{"formula": "KCoF6", "sg": "R-3m", "xc": "r2SCAN+U", "3p orbital population per K atom (occupied states)": 6.0, "K 3p-band center vs. VBM (occupied states) [eV]": -8.86, "3d orbital population per Co atom (occupied states)": 6.5, "Co 3d-band center vs. VBM (occupied states) [eV]": -4.69, "2p orbital population per F atom (occupied states)": 5.5, "F 2p-band center vs. VBM (occupied states) [eV]": -1.72}
{"formula": "triclinic Se₇Sr₅", "sg": "P1̄, no. 2", "xc": "r2SCAN+rVV10", "4p orbital population per Se atom (occupied states)": 5.1, "Se 4p-band center vs. VBM (occupied states) [eV]": -1.67}
{"formula": "orthorhombic RuTe₃Y₄", "sg": "Cmmm, no. 65", "xc": "r2SCAN+rVV10", "5p orbital population per Te atom (occupied states)": 4.6, "barycentre of the filled part of the Te 5p band referenced to the Fermi energy [eV]": -3.84}
{"formula": "Gd3NbO7", "sg": "Pnma", "xc": "r2SCAN", "2p orbital population per O atom (occupied states)": 4.9, "O 2p-band center vs. VBM (occupied states) [eV]": -2.11}
{"formula": "monoclinic AsCCoNa₂O₇", "sg": "P2₁/m, no. 11", "xc": "r2SCAN+U", "3d orbital population per Co atom (occupied states)": 7.1, "Co 3d-band center vs. VBM (occupied states) [eV]": -1.75, "2p orbital population per C atom (occupied states)": 1.4, "C 2p-band center vs. VBM (occupied states) [eV]": -5.91, "4s orbital population per As atom (occupied states)": 0.5, "As 4s-band center vs. VBM (occupied states) [eV]": -8.61}
{"formula": "Cs2AgSnBr5", "sg": "Cmc21", "xc": "r2SCAN+rVV10", "5p orbital population per Cs atom (occupied states)": 6.0, "Cs 5p-band center vs. VBM (occupied states) [eV]": -7.20, "4d orbital population per Ag atom (occupied states)": 9.9, "Ag 4d-band center vs. VBM (occupied states) [eV]": -2.04, "5s orbital population per Sn atom (occupied states)": 2.0, "Sn 5s-band center vs. VBM (occupied states) [eV]": -4.92}
{"formula": "cubic InLaNi₄", "sg": "F4̄3m, no. 216", "xc": "r2SCAN", "5d orbital population per La atom (occupied states)": 2.8, "barycentre of the filled part of the La 5d band referenced to the Fermi energy [eV]": -2.99, "4f orbital population per La atom (occupied states)": 0.3, "barycentre of the filled part of the La 4f band referenced to the Fermi energy [eV]": -1.68, "3d orbital population per Ni atom (occupied states)": 8.9, "barycentre of the filled part of the Ni 3d band referenced to the Fermi energy [eV]": -1.69}
{"formula": "La2NiAgC", "sg": "P4/mmm", "xc": "r2SCAN", "5d orbital population per La atom (occupied states)": 2.2, "barycentre of the filled part of the La 5d band referenced to the Fermi energy [eV]": -2.24, "4f orbital population per La atom (occupied states)": 0.2, "barycentre of the filled part of the La 4f band referenced to the Fermi energy [eV]": -2.07, "3d orbital population per Ni atom (occupied states)": 8.6, "barycentre of the filled part of the Ni 3d band referenced to the Fermi energy [eV]": -2.49}
{"formula": "orthorhombic In₂Pd₃Sb", "sg": "Cmcm, no. 63", "xc": "r2SCAN", "5s orbital population per Sb atom (occupied states)": 1.6, "barycentre of the filled part of the Sb 5s band referenced to the Fermi energy [eV]": -9.61, "5p orbital population per Sb atom (occupied states)": 3.2, "barycentre of the filled part of the Sb 5p band referenced to the Fermi energy [eV]": -3.47}
{"formula": "monoclinic NNbO", "sg": "P2₁/m, no. 11", "xc": "r2SCAN", "4d orbital population per Nb atom (occupied states)": 2.6, "Nb 4d-band center vs. VBM (occupied states) [eV]": -3.97, "2p orbital population per O atom (occupied states)": 4.8, "O 2p-band center vs. VBM (occupied states) [eV]": -3.44, "2p orbital population per N atom (occupied states)": 4.1, "N 2p-band center vs. VBM (occupied states) [eV]": -2.48}
{"formula": "orthorhombic ClCs₅I₄", "sg": "Immm, no. 71", "xc": "r2SCAN+rVV10", "5p orbital population per Cs atom (occupied states)": 6.0, "Cs 5p-band center vs. VBM (occupied states) [eV]": -6.83, "5p orbital population per I atom (occupied states)": 5.8, "I 5p-band center vs. VBM (occupied states) [eV]": -0.35, "3p orbital population per Cl atom (occupied states)": 5.8, "Cl 3p-band center vs. VBM (occupied states) [eV]": -1.04}
{"formula": "trigonal FeIrO₆Y", "sg": "P3̄1c, no. 163", "xc": "r2SCAN+U", "4d orbital population per Y atom (occupied states)": 1.2, "Y 4d-band center vs. VBM (occupied states) [eV]": -3.81, "3d orbital population per Fe atom (occupied states)": 5.6, "Fe 3d-band center vs. VBM (occupied states) [eV]": -6.54, "5d orbital population per Ir atom (occupied states)": 6.1, "Ir 5d-band center vs. VBM (occupied states) [eV]": -5.25}
{"formula": "YMg2Co9", "sg": "R-3m", "xc": "r2SCAN", "4d orbital population per Y atom (occupied states)": 2.5, "barycentre of the filled part of the Y 4d band referenced to the Fermi energy [eV]": -2.87, "3d orbital population per Co atom (occupied states)": 7.8, "barycentre of the filled part of the Co 3d band referenced to the Fermi energy [eV]": -2.71}
{"formula": "Sr3ScP3", "sg": "P21/c", "xc": "r2SCAN+rVV10", "3d orbital population per Sc atom (occupied states)": 1.8, "3p orbital population per P atom (occupied states)": 4.7, "P 3p-band center vs. VBM (occupied states) [eV]": -0.91}
{"formula": "hexagonal CInV₂", "sg": "P6₃/mmc, no. 194", "xc": "r2SCAN", "3d orbital population per V atom (occupied states)": 3.9, "barycentre of the filled part of the V 3d band referenced to the Fermi energy [eV]": -2.51, "5s orbital population per In atom (occupied states)": 1.1, "barycentre of the filled part of the In 5s band referenced to the Fermi energy [eV]": -6.19, "5p orbital population per In atom (occupied states)": 2.3, "barycentre of the filled part of the In 5p band referenced to the Fermi energy [eV]": -3.72}
{"formula": "triclinic C₁₇H₁₄N₂O₄", "sg": "P1̄, no. 2", "xc": "r2SCAN+rVV10", "2p orbital population per N atom (occupied states)": 2.8, "N 2p-band center vs. VBM (occupied states) [eV]": -5.30}
{"formula": "Rb2HfSe3", "sg": "Cmcm", "xc": "r2SCAN+rVV10", "4p orbital population per Rb atom (occupied states)": 6.0, "Rb 4p-band center vs. VBM (occupied states) [eV]": -10.80, "5d orbital population per Hf atom (occupied states)": 2.7, "4p orbital population per Se atom (occupied states)": 4.9, "Se 4p-band center vs. VBM (occupied states) [eV]": -1.76}
{"formula": "orthorhombic AuGaSc", "sg": "Pnma, no. 62", "xc": "r2SCAN", "4p orbital population per Ga atom (occupied states)": 2.8, "barycentre of the filled part of the Ga 4p band referenced to the Fermi energy [eV]": -3.03}
{"formula": "monoclinic Br₆CaTiTl", "sg": "C2/c, no. 15", "xc": "r2SCAN+U+rVV10", "6s orbital population per Tl atom (occupied states)": 2.0, "Tl 6s-band center vs. VBM (occupied states) [eV]": -3.81, "6p orbital population per Tl atom (occupied states)": 0.8, "3d orbital population per Ti atom (occupied states)": 2.4, "Ti 3d-band center vs. VBM (occupied states) [eV]": -2.13, "4p orbital population per Br atom (occupied states)": 5.5}
{"formula": "orthorhombic Ge₂IrRhSr₂", "sg": "Ibam, no. 72", "xc": "r2SCAN+rVV10", "4d orbital population per Rh atom (occupied states)": 8.5, "barycentre of the filled part of the Rh 4d band referenced to the Fermi energy [eV]": -2.79, "5d orbital population per Ir atom (occupied states)": 8.2, "barycentre of the filled part of the Ir 5d band referenced to the Fermi energy [eV]": -3.10, "4s orbital population per Ge atom (occupied states)": 1.6, "barycentre of the filled part of the Ge 4s band referenced to the Fermi energy [eV]": -8.88}
{"formula": "Cu2GeF6", "sg": "P42/mnm", "xc": "r2SCAN", "2p orbital population per F atom (occupied states)": 5.6, "barycentre of the filled part of the F 2p band referenced to the Fermi energy [eV]": -7.06}
{"formula": "Y2Pt5Ga", "sg": "I4mm", "xc": "r2SCAN", "4p orbital population per Ga atom (occupied states)": 2.2, "barycentre of the filled part of the Ga 4p band referenced to the Fermi energy [eV]": -3.76}
{"formula": "tetragonal Bi₂ClO₄Y", "sg": "P4/mmm, no. 123", "xc": "r2SCAN", "4d orbital population per Y atom (occupied states)": 1.1, "Y 4d-band center vs. VBM (occupied states) [eV]": -2.85, "6s orbital population per Bi atom (occupied states)": 1.7, "Bi 6s-band center vs. VBM (occupied states) [eV]": -8.15, "6p orbital population per Bi atom (occupied states)": 1.4, "Bi 6p-band center vs. VBM (occupied states) [eV]": -3.37}
{"formula": "orthorhombic GaRu₆Ta₅", "sg": "Immm, no. 71", "xc": "r2SCAN", "4p orbital population per Ga atom (occupied states)": 2.4, "barycentre of the filled part of the Ga 4p band referenced to the Fermi energy [eV]": -4.30}